Q: What does MACE-MPA-0 (machine-learned potential) give for Sr2RhCoSi2 (P-4m2, #115)?
A: The second-order elastic constant C44 is 22.10 GPa and the Poisson's ratio (Voigt–Reuss–Hill average) is 0.247.

Q: What does PET-OMat-S (machine-learned potential) give for WRu3Al2 (P4/mmm, #123)?
A: The second-order elastic constant C44 is 119.6 GPa, the Poisson's ratio (Voigt–Reuss–Hill average) is 0.302, the polycrystalline longitudinal sound velocity is 5.766 km/s, the shear sound speed (polycrystalline) is 3.071 km/s and the θD from elastic constants is 423.1 K.

Task: estimate the PET-OMAD-S (machine-learned potential) result for Mg3Au4Zn (P4/mmm).
Answer: second-order elastic constant C44 54.35 GPa, Poisson's ratio (Voigt–Reuss–Hill average) 0.353, polycrystalline longitudinal sound velocity 3.425 km/s, shear sound speed (polycrystalline) 1.634 km/s and θD from elastic constants 214.0 K

Task: estimate the PET-OMat-S (machine-learned potential) result for Cu3Sc2AlSiSe8 (P-4, #81).
Answer: second-order elastic constant C44 21.04 GPa, largest normal-mode wavenumber at the simulation cell's Brillouin-zone center 392.0 cm⁻¹, mixing enthalpy with respect to P-4 Cu3Sc3SiSe8 and P-4 Cu3Al3SiSe8 3.109 meV/atom, Poisson's ratio (Voigt–Reuss–Hill average) 0.356, polycrystalline longitudinal sound velocity 3.889 km/s and shear sound speed (polycrystalline) 1.841 km/s

Q: What does PET-OMAD-S (machine-learned potential) give for Ca4MgAg (P4/mmm, #123)?
A: The second-order elastic constant C44 is 17.94 GPa and the Poisson's ratio (Voigt–Reuss–Hill average) is 0.273.

Q: What does MEAM (force field) give for Co4Cu (I4/m)?
A: The second-order elastic constant C44 is 87.29 GPa, the Poisson's ratio (Voigt–Reuss–Hill average) is 0.314, the polycrystalline longitudinal sound velocity is 5.490 km/s, the shear sound speed (polycrystalline) is 2.861 km/s and the θD from elastic constants is 424.1 K.

Task: estimate the MACE-MPA-0 (machine-learned potential) result for Ba2SnTe3 (P-3m1, #164).
Answer: second-order elastic constant C44 26.48 GPa, Poisson's ratio (Voigt–Reuss–Hill average) 0.253, polycrystalline longitudinal sound velocity 3.236 km/s, shear sound speed (polycrystalline) 1.861 km/s and θD from elastic constants 179.2 K

Q: What does MACE-MPA-0 (machine-learned potential) give for Ti2WRu (P4/mmm, #123)?
A: The second-order elastic constant C44 is 67.10 GPa, the Poisson's ratio (Voigt–Reuss–Hill average) is 0.315, the polycrystalline longitudinal sound velocity is 5.207 km/s, the shear sound speed (polycrystalline) is 2.707 km/s and the θD from elastic constants is 363.7 K.

Q: What does PET-OMAD-S (machine-learned potential) give for Ag6Cu (R-3, #148)?
A: The second-order elastic constant C44 is 30.93 GPa, the Poisson's ratio (Voigt–Reuss–Hill average) is 0.360, the polycrystalline longitudinal sound velocity is 3.936 km/s, the shear sound speed (polycrystalline) is 1.840 km/s and the θD from elastic constants is 245.2 K.

Q: What does PET-OMat-S (machine-learned potential) give for Ca4MgIn3 (R-3m)?
A: The second-order elastic constant C44 is 15.78 GPa, the largest normal-mode wavenumber at the simulation cell's Brillouin-zone center is 196.8 cm⁻¹, the Poisson's ratio (Voigt–Reuss–Hill average) is 0.258, the polycrystalline longitudinal sound velocity is 3.856 km/s, the shear sound speed (polycrystalline) is 2.201 km/s and the θD from elastic constants is 236.8 K.

Task: estimate the PET-OMat-S (machine-learned potential) result for InGa3ScAlN6 (R3).
Answer: second-order elastic constant C44 75.83 GPa, largest normal-mode wavenumber at the simulation cell's Brillouin-zone center 692.7 cm⁻¹, mixing enthalpy with respect to R3 InGa3Al2N6 and R3 InGa3Sc2N6 3.222 meV/atom, Poisson's ratio (Voigt–Reuss–Hill average) 0.282, polycrystalline longitudinal sound velocity 6.926 km/s and shear sound speed (polycrystalline) 3.817 km/s

Q: What does GGA-PBEsol give for MgPb4S2Se3 (R3m, #160)?
A: The second-order elastic constant C44 is 43.97 GPa, the Poisson's ratio (Voigt–Reuss–Hill average) is 0.285, the polycrystalline longitudinal sound velocity is 3.606 km/s, the shear sound speed (polycrystalline) is 1.977 km/s and the θD from elastic constants is 222.5 K.

Q: What does SevenNet-0 (machine-learned potential) give for TaW3Mo2N6 (P3m1, #156)?
A: The second-order elastic constant C44 is 9.02 GPa and the Poisson's ratio (Voigt–Reuss–Hill average) is 0.435.

Q: What does PET-OMat-S (machine-learned potential) give for Hf2MoPd (P4/mmm, #123)?
A: The second-order elastic constant C44 is 46.88 GPa, the Poisson's ratio (Voigt–Reuss–Hill average) is 0.347, the polycrystalline longitudinal sound velocity is 4.136 km/s, the shear sound speed (polycrystalline) is 2.000 km/s and the θD from elastic constants is 254.3 K.

Task: estimate the rev-vdW-DF2 result for MnPd2O6 (P-31m, #162).
Answer: second-order elastic constant C44 14.25 GPa, maximum spin magnetic moment on a single atom 2.709 Bohr magnetons and Poisson's ratio (Voigt–Reuss–Hill average) 0.237

Q: What does PET-MAD-S 1.6 (machine-learned potential) give for SrSn2Ge2 (P-3m1)?
A: The second-order elastic constant C44 is 27.83 GPa and the Poisson's ratio (Voigt–Reuss–Hill average) is 0.371.

Q: What does Stillinger-Weber (force field) give for Zn8Se4TeS3 (R3m)?
A: The second-order elastic constant C44 is 33.13 GPa, the largest normal-mode wavenumber at the simulation cell's Brillouin-zone center is 431.4 cm⁻¹, the mixing enthalpy with respect to R3m Zn2SeTe and R3m Zn2SeS is 12.69 meV/atom, the Poisson's ratio (Voigt–Reuss–Hill average) is 0.313, the polycrystalline longitudinal sound velocity is 4.977 km/s and the shear sound speed (polycrystalline) is 2.595 km/s.

Q: What does SevenNet-0 (machine-learned potential) give for HfMnAu4 (P4/mmm, #123)?
A: The second-order elastic constant C44 is 28.36 GPa and the Poisson's ratio (Voigt–Reuss–Hill average) is 0.427.

Q: What does PET-OMat-S (machine-learned potential) give for MnPt7Si2 (I4/mmm, #139) (remark: not the ground state)?
A: The second-order elastic constant C44 is 72.04 GPa, the Poisson's ratio (Voigt–Reuss–Hill average) is 0.334, the polycrystalline longitudinal sound velocity is 4.344 km/s, the shear sound speed (polycrystalline) is 2.169 km/s and the θD from elastic constants is 290.3 K.

Q: What does SevenNet-l3i5 (machine-learned potential) give for FeIr2Ni (I-4m2, #119)?
A: The second-order elastic constant C44 is 132.7 GPa, the Poisson's ratio (Voigt–Reuss–Hill average) is 0.376, the polycrystalline longitudinal sound velocity is 5.045 km/s, the shear sound speed (polycrystalline) is 2.249 km/s and the θD from elastic constants is 323.8 K.

Task: estimate the MACE-MPA-0 (machine-learned potential) result for MnFe5Ni (R3m, #160).
Answer: second-order elastic constant C44 42.76 GPa and Poisson's ratio (Voigt–Reuss–Hill average) 0.307

Q: What does EAM (force field) give for TiCoAl2 (R3m) (remark: doubtful: it relaxed to a cell whose proportions differ from the given one's by over 8%)?
A: The second-order elastic constant C44 is 32.42 GPa, the Poisson's ratio (Voigt–Reuss–Hill average) is 0.316, the polycrystalline longitudinal sound velocity is 5.742 km/s, the shear sound speed (polycrystalline) is 2.979 km/s and the θD from elastic constants is 397.9 K.

Q: What does PET-OMat-S (machine-learned potential) give for Pd4Pt5 (I4/mmm, #139)?
A: The second-order elastic constant C44 is 64.86 GPa, the largest normal-mode wavenumber at the simulation cell's Brillouin-zone center is 188.2 cm⁻¹, the Poisson's ratio (Voigt–Reuss–Hill average) is 0.404, the polycrystalline longitudinal sound velocity is 3.973 km/s, the shear sound speed (polycrystalline) is 1.595 km/s and the θD from elastic constants is 216.2 K.

Q: What does MACE-MPA-0 (machine-learned potential) give for Pd3NiS4 (P42/m, #84)?
A: The second-order elastic constant C44 is 21.77 GPa, the Poisson's ratio (Voigt–Reuss–Hill average) is 0.377, the polycrystalline longitudinal sound velocity is 4.994 km/s, the shear sound speed (polycrystalline) is 2.222 km/s and the θD from elastic constants is 288.2 K.